Crystal  Space group  System  Method  Remark  Result
reaction of the F⁻ anion with Ge(SiH₃)(OH)₂–SiH₃ (model compound for SiGe) that cleaves the Ge–Si linkage in water  -  plus 4 explicit H2O, etchant conc. 1 M, proceeding associatively  r2SCAN-D4/SMD//B3LYP-D4  this method missed its lab check; ωB97M-V's barriers for Ge and SiGe are far above those from measured etch rates  Gibbs energy barrier at 25 °C (largest rise from the reactants or any minimum reached first) 115.7 kJ/mol; log10 of the Eyring rate per bond in s⁻¹ (25 °C, 1 mol/L of etchant) -7.5
amorphous SiO2 with 4.1 OH per nm²  -  dicarbonyl(cyclopentadienyl)cobalt adsorbed, 1.45 nm² cell, gas at 10 Pa  transition-state theory on ωB97M-V//r2SCAN+rVV10  not checked against measurements; one patch of a glass that a learned potential made; the slab has a lower form  log10 of the equilibrium fractional coverage by the intact molecule, ignoring reactions (250 °C) -4.8
diamond-cubic Ge  Fd-3m  interstitial H, net spin 1 μB at charge 0 and 0 μB at charge -1, in a metastable form at charge 0  DD-r2SCAN  one charge is never the lowest (negative U); from an extrapolated curve; such values missed their lab check  relaxation energy (charge 0, from the geometry of charge -1) 0.10 eV; Huang Rhys factor (charge 0, from the geometry of charge -1) 7.6
gaseous Mg(acac)2(PH3)  -  acac: acetylacetonato  PBE0-D3(BJ)  -  Mg-O distance (centre to ligand) 1.948 Å; Mg-P distance (centre to ligand) 3.264 Å; intrinsic atomic orbital charge on the central Mg 1.65 e; Bader charge on the central Mg 1.77 e
clean Ru(0001) surface  -  reaction EtI → I* + C2H5* (EtI = iodoethane), 1.01 nm² of surface per supercell  rev-vdW-DF2//r2SCAN+rVV10  not checked against measurements  reaction energy (from the separated reactants to the adsorbed products) -2.90 eV
dissociation of adsorbed AlFI₂ into adsorbed AlI₂ and an adsorbed F atom on Al-terminated γ-TiAl(110)  -  -  RPBE//rev-vdW-DF2  -  activation barrier from the adsorbed reactant 0.47 eV; energy of the transition state relative to the gas-phase reactant -1.05 eV
amorphous multicomponent oxide with In, Ga and Zn cations in a mole ratio of 2:1:1  -  O atom (of a hydroxyl; neighbours Zn at 2.05 Å (which has 4 O), In at 2.23 Å (6 O), In at 2.25 Å (6 O); H at 0.979 Å; 0.98 Å from the defect) at interstitial H (charge -1; as a hydroxyl; nearest metals In at 2.6 Å, Zn at 2.6 Å, In at 2.6 Å, In at 2.6 Å and Zn at 2.7 Å)  HSE06 ΔSCF on r2SCAN geometries  a learned potential made the glass; it may ionize in a larger cell; metals trap two of the electrons, and in HSE06 such forms are almost never as stable as charge +1; without the cell's charged background, about 0.2 eV higher per unit of positive charge  core-level O 1s binding-energy shift (relative to its element's mean in the defect-free film) 1.51 eV
an isolated pair of neutral Y and Cd atoms  -  lowest electronic state found, relative to the separate atoms  scalar-relativistic MP2  not checked against measurements  interaction energy (3 Å apart) 0.007 eV
Cu2O  Pn-3m  Ca on Cu's site  DD-RSH-CAM  a further charge may be stable; this method missed its lab check  highest stable charge 1 e; lowest stable charge 0.00 e
amorphous-phase Zr₂Al₂O₇  -  one He atom, migration bottleneck of one amorphous cell, 2 Al, 2 Zr and 4 O in the ring, nearest atom of the unperturbed glass 1.59 Å from the centre, shortest contact He···Al = 1.74 Å  PBE0-D3(BJ) on r2SCAN+rVV10 geometries  not checked against measurements; a learned potential made the glass; bonds of the glass change  barrier to permeation (highest point of the easiest path through the glass, relative to the free gas) 1.99 eV; barrier to diffusion (highest point of the easiest path through the glass, relative to the lowest site) 1.51 eV
isolated neutral Sn–Cs atom pair  -  lowest-energy electronic solution found, vs. two non-interacting atoms  scalar-relativistic MP2  not checked against measurements  interaction energy (1 Å apart) 321.7 eV; interaction energy (1.1 Å apart) 211.4 eV; interaction energy (1.2 Å apart) 142.7 eV; interaction energy (1.3 Å apart) 98.64 eV; interaction energy (1.4 Å apart) 69.26 eV; interaction energy (1.5 Å apart) 49.04 eV
Cu/Rh(2 ML)/Ir(111) (single adatom, pseudomorphic film)  -  -  transition-state theory on RPBE with PBEsol's prefactor  not checked against measurements; the added element's arrangement is assumed  rate per path of hopping in the easiest direction (25 °C) 3.9e+10 s⁻¹; rate per path of hopping in the easiest direction (100 °C) 8.7e+10 s⁻¹